Computed values

Q: What does r2SCAN+U+rVV10 give for Fe<sub>2</sub>MgCu<sub>3</sub>O<sub>8</sub> in R-3m?
A: The site magnetic moment (max.) is 3.70 Bohr magnetons, the saturation magnetization is 0.41 T, the abs((N_↑ − N_↓)/(N_↑ + N_↓)) at E<sub>F</sub> is 100 % and the energy advantage of parallel spin alignment over the best alternative arrangement is -193 meV per magnetic atom.

Q: What does HSE06 give for Y<sub>4</sub>GeTe<sub>4</sub> in C2/m?
A: The calculated direct band gap is 0.94 eV and the calculated E<sub>g</sub> (with SOC) is 0.00 eV.

Q: What does r²SCAN give for Sm2Ru5Ga9 in I4/mmm?
A: The crystallographic density D<sub>x</sub> is 9.28 g/cc, the decomposition energy (negative if stable) is -23 meV per atom and the DOS(E<sub>F</sub>) is 0.20 per eV per atom.

Q: What does r²SCAN give for Ag4TeSe in P21?
A: The net magnetization is 0.0 μB per atom.

Q: What does r²SCAN give for Al<sub>2</sub>MgLa<sub>3</sub> in P-3m1?
A: The root mean square Fermi velocity is 2.68 10⁵ m/s, the ω<sub>p</sub>,a is 2.05 eV, the intraband plasma frequency for b-axis polarisation is 2.05 eV and the plasma frequency ω<sub>p</sub> along c is 1.79 eV.

Task: estimate the r²SCAN result for Pd<sub>2</sub>ThSi<sub>2</sub> (103) in I4/mmm.
Answer: surface formation energy 1.4 J m-2

Q: What does r²SCAN give for an interstitial O atom in PtB in R-3m?
A: The change in cell volume induced by one extra oxygen atom is 15.9 Å^3 and the change in total magnetic moment of the cell on adding one O atom is 0.00 Bohr magnetons.

Q: What does r2SCAN+rVV10 give for Ga<sub>9</sub>Ni<sub>2</sub>Ca<sub>3</sub> (001) in Immm (nonmagnetic calculation)?
A: The vacuum work function is 3.4 eV.

Task: estimate the r2SCAN+rVV10 result for Mg3TiO2(BO3)2 in Pmc21.
Answer: volume per atom 10 Å3/atom

Q: What does r²SCAN give for Ni<sub>2</sub>Sr<sub>3</sub>O<sub>6</sub> in I4/mmm?
A: The formation energy is -2.2 eV atom⁻¹.

Task: estimate the G0W0 with the Bethe-Salpeter equation (from r2SCAN) result for beta-Mo<sub>2</sub>HfO<sub>8</sub>.
Answer: lowest G₀W₀-BSE excitation energy at Q = 0 3.99 eV and calculated electron–hole binding energy counted in the optical gap E<sub>opt</sub> 1.09 eV

Task: estimate the r²SCAN result for YNi4Zn8 in I4/mmm.
Answer: calculated E<sub>gap</sub> 0.0 eV